{"formula": "ZnNiTe", "sg": "R3m", "xc": "r2SCAN+rVV10", "Zn 3d contribution to N(EF) in states per eV per Zn atom": 0.019, "Ni 3d contribution to N(EF) in states per eV per Ni atom": 0.72, "Te 5s contribution to N(EF) in states per eV per Te atom": 0.007, "Te 5p contribution to N(EF) in states per eV per Te atom": 0.74}
{"formula": "Nb4AlGeC2", "sg": "P-6m2", "xc": "DFT-r2SCAN", "N(EF) [per eV per atom]": 0.30}
{"formula": "ZrNi4Ga", "sg": "F-43m", "xc": "DFT-r2SCAN", "bare intraband plasma frequency ħω_p [eV]": 3.16, "ħω of the lowest plasmon [eV]": 14.89, "plasmonic quality factor −ε1/ε2 at 633 nm": 0.15, "solar absorptance of an opaque sample [%]": 39, "luminous transmittance T_lum for a 10 nm thin film [%]": 23, "mean ε2 over 800–2500 nm (interband only, no Drude term)": 46}
{"formula": "molybdenyl nitrate (MoO2(NO3)2)", "sg": "P21/c", "xc": "r2SCAN+rVV10", "Pugh's ratio B/G": 1.92, "compressional wave velocity [km/s]": 2.59, "transverse speed of sound [km/s]": 1.44, "average elastic wave velocity vm [km/s]": 1.60, "T_Debye [K]": 202, "κL,min [W/(m·K)]": 0.54}
{"formula": "Y2Ir3Zn", "sg": "R-3m", "xc": "DFT-r2SCAN", "yttrium electric field gradient (Vzz) [×10²¹ V/m²]": 0.05, "Y-site field-gradient asymmetry parameter": 0.00, "zinc electric field gradient (Vzz) [×10²¹ V/m²]": -6.87, "Zn-site field-gradient asymmetry parameter": 0.00, "Zn NQCC (absolute value) [MHz]": 20.3, "highest Zn NQR frequency [MHz]": 6.08}
{"formula": "Ni15AlSn4", "sg": "P4/mmm", "xc": "DFT-r2SCAN", "N(EF) including spin-orbit coupling [per eV per atom]": 0.51}
{"formula": "CsInVBr6", "sg": "P312", "xc": "r2SCAN+U+rVV10", "hole effective mass in the ab plane [m0]": 13}
{"formula": "KZnSnTe3", "sg": "P21/m", "xc": "r2SCAN+rVV10", "formation enthalpy [eV per atom]": -0.58}
{"formula": "Zr2FeAu", "sg": "P4/mmm", "xc": "r2SCAN + SOC", "magnetocrystalline anisotropy energy per unit volume [MJ/m³]": -0.90, "magnetocrystalline anisotropy energy [meV per magnetic atom]": -0.41}
{"formula": "Ca4Pt3Ge", "sg": "Pmm2", "xc": "DFT-r2SCAN", "mean ε2 over 800–2500 nm (interband only, no Drude term)": 20}
{"formula": "RhB", "sg": "P63/mmc", "xc": "DFT-r2SCAN", "bulk resistivity times mean free path along the axis where the product is largest [×10⁻¹⁶ Ω m²]": 22.7}
{"formula": "Li2CoW2O8", "sg": "P-1", "xc": "r2SCAN+U", "effective mass of electrons [m0]": 6.80}